Calculated properties

Q: What does optB88-vdW//r2SCAN+rVV10 give for a full inhibitor layer of hexamethyldisilazane (bound by SiMe3(NHSiMe3) + H* → SiC3H9* + SiC3H11N) on OH-terminated amorphous SiO₂ (4.1 OH nm⁻²) (surface cell area 1.45 nm², 2.8 molecules nm⁻²) (remark: r2SCAN+rVV10 missed its lab check on layers' densities and losses; one patch of a glass that a learned potential made; the slab has a lower form)?
A: The mean reaction energy per molecule is -0.81 eV and the reaction energy of putting back the most weakly held molecule is -0.55 eV.

Q: What does HSE06-D3(BJ)//r2SCAN+rVV10 give for a full inhibitor layer of methanethiol (bound by MeSH + OH* → CH3S* + H2O) on OH-terminated amorphous Al₂O₃ (7.2 OH nm⁻²) (surface cell area 1.11 nm², 4.5 molecules nm⁻²) (remark: r2SCAN+rVV10 missed its lab check on layers' densities and losses; one patch of a glass that a learned potential made; the full layer is unfavourable at 200 °C and 100 Pa; the slab has a lower form)?
A: The mean reaction energy per molecule is 0.09 eV and the reaction energy of putting back the most weakly held molecule is 0.00 eV.

Q: What does rev-vdW-DF2//r2SCAN+rVV10 give for a full inhibitor layer of (dimethylamino)trimethylsilane (bound by SiMe3(NMe2) + F* → C2H6N* + SiC3H9F) on amorphous HfO2 with 6.7 F per nm² (1.19 nm² cell, 2.5 molecules per nm²) (remark: r2SCAN+rVV10 missed its lab check on layers' densities and losses; another form might fill its gaps; one patch of a glass that a learned potential made; the slab has a lower form; this layer may not form)?
A: The mean reaction energy per molecule is -0.11 eV and the reaction energy of putting back the most weakly held molecule is 0.00 eV.

Task: estimate the optB88-vdW//r2SCAN+rVV10 result for a full inhibitor layer of 1-hexene (bound by BuCHCH2 → C6H11* + ½ H2) on pristine W(110) (surface cell area 1.48 nm², 3.4 molecules nm⁻²) (remark: r2SCAN+rVV10 missed its lab check on layers' densities and losses).
Answer: mean reaction energy per molecule -1.44 eV and reaction energy of putting back the most weakly held molecule -0.52 eV

Task: estimate the RPBE//r2SCAN+rVV10 result for a full inhibitor layer of tris(dimethylamino)(methyl)silane (bound by SiMe(NMe2)3 → SiC7H20N3* + ½ H2) on bare Cu(111) (1.48 nm² cell, 2.0 molecules per nm²) (remark: r2SCAN+rVV10 missed its lab check on layers' densities and losses; the full layer is unfavourable at 200 °C and 100 Pa; this layer may not form).
Answer: mean reaction energy per molecule 1.82 eV and reaction energy of putting back the most weakly held molecule 2.40 eV

Q: What does r2SCAN+rVV10 give for a full inhibitor layer of (dimethylamino)trimethylsilane (bound by SiMe3(NMe2) + H* → SiC3H9* + C2H7N) on OH-terminated amorphous InGaZnO₄ (6.9 OH nm⁻²) (surface cell area 1.16 nm², 3.4 molecules nm⁻²) (remark: this method missed its lab check on layers' densities and losses; one patch of a glass that a learned potential made; the slab has a lower form)?
A: The mean reaction energy per molecule is -0.92 eV and the reaction energy of putting back the most weakly held molecule is -0.63 eV.

Q: What does optB88-vdW//r2SCAN+rVV10 give for a full inhibitor layer of butylsilane (bound by SiH3(nBu) → SiC4H11* + ½ H2) on clean (100) surface of TiN (surface cell area 1.78 nm², 5.6 molecules nm⁻²) (remark: r2SCAN+rVV10 missed its lab check on layers' densities and losses; its electronic state is in doubt; the full layer is unfavourable at 200 °C and 100 Pa)?
A: The mean reaction energy per molecule is -0.60 eV and the reaction energy of putting back the most weakly held molecule is -0.53 eV.

Task: estimate the optB88-vdW//r2SCAN+rVV10 result for a full inhibitor layer of hexafluoroacetylacetone (enol) (bound by Hhfac + NH2* → C5HO2F6* + NH3) on amorphous Si₃N₄ with surface densities of 4.3 NH₂ and 4.3 NH per nm² (surface cell area 1.16 nm², 1.7 molecules nm⁻²) (remark: r2SCAN+rVV10 missed its lab check on layers' densities and losses; one patch of a glass that a learned potential made; the slab has a lower form).
Answer: mean reaction energy per molecule -0.84 eV and reaction energy of putting back the most weakly held molecule -0.87 eV

Task: estimate the RPBE//r2SCAN+rVV10 result for a full inhibitor layer of ethanol (bound by EtOH → C2H5O* + ½ H2) on pristine Ru(0001) (surface cell area 1.57 nm², 5.7 molecules nm⁻²) (remark: r2SCAN+rVV10 missed its lab check on layers' densities and losses).
Answer: mean reaction energy per molecule 0.30 eV and reaction energy of putting back the most weakly held molecule 0.84 eV

Task: estimate the rev-vdW-DF2//r2SCAN+rVV10 result for a full inhibitor layer of acetic acid (bound by AcOH + OH* → C2H3O2* + H2O) on Ru(0001) surface covered by disordered RuO₂ with 3.8 OH/nm² (Ru native-oxide model) (surface cell area 1.57 nm², 3.8 molecules nm⁻²) (remark: r2SCAN+rVV10 missed its lab check on layers' densities and losses; its electronic state is in doubt; one patch of a glass that a learned potential made; sensitive to the site).
Answer: mean reaction energy per molecule -0.37 eV and reaction energy of putting back the most weakly held molecule -0.23 eV

Task: estimate the RPBE//r2SCAN+rVV10 result for a full inhibitor layer of benzaldehyde (bound by benzaldehyde → C7H5O* + ½ H2) on pristine Mo(110) (surface cell area 1.54 nm², 2.0 molecules nm⁻²) (remark: r2SCAN+rVV10 missed its lab check on layers' densities and losses).
Answer: mean reaction energy per molecule -1.37 eV and reaction energy of putting back the most weakly held molecule -1.42 eV

Q: What does r2SCAN+rVV10 give for a full inhibitor layer of butanethiol (bound by BuSH + Cl* → C4H9S* + HCl) on Si(100)-(2×1), with one Cl on each dimer atom (1.18 nm² cell, 6.8 molecules per nm²) (remark: this method missed its lab check on layers' densities and losses; the full layer is unfavourable at 200 °C and 100 Pa; this layer may not form)?
A: The mean reaction energy per molecule is 0.16 eV and the reaction energy of putting back the most weakly held molecule is 0.07 eV.

Task: estimate the rev-vdW-DF2//r2SCAN+rVV10 result for a full inhibitor layer of pyridine (bound by pyridine → C5H4N* + H*) on model native oxide of Mo: a-MoO₃, 4.1 OH nm⁻² (surface cell area 1.46 nm², 2.0 molecules nm⁻²) (remark: r2SCAN+rVV10 missed its lab check on layers' densities and losses; its electronic state is in doubt; not fully relaxed; one more molecule would fit; one patch of a glass that a learned potential made; sensitive to the site; some protons have moved; this layer may not form).
Answer: mean reaction energy per molecule -1.01 eV and reaction energy of putting back the most weakly held molecule -0.49 eV

Task: estimate the HSE06-D3(BJ)//r2SCAN+rVV10 result for a full inhibitor layer of acetylacetone (enol) (bound by Hacac + OH* → C5H7O2* + H2O) on native copper oxide modeled as Cu₂O(100) with 5.6 bridging OH nm⁻² (surface cell area 1.43 nm², 2.8 molecules nm⁻²) (remark: r2SCAN+rVV10 missed its lab check on layers' densities and losses).
Answer: mean reaction energy per molecule -0.39 eV and reaction energy of putting back the most weakly held molecule -0.51 eV

Task: estimate the optB88-vdW//r2SCAN+rVV10 result for a full inhibitor layer of aniline (bound by aniline → C6H6N* + H*) on pristine C54-TiSi₂(001) (surface cell area 1.57 nm², 4.5 molecules nm⁻²) (remark: r2SCAN+rVV10 missed its lab check on layers' densities and losses; the full layer is bonded otherwise than a lone molecule; the slab has a lower form).
Answer: mean reaction energy per molecule -1.52 eV and reaction energy of putting back the most weakly held molecule -1.21 eV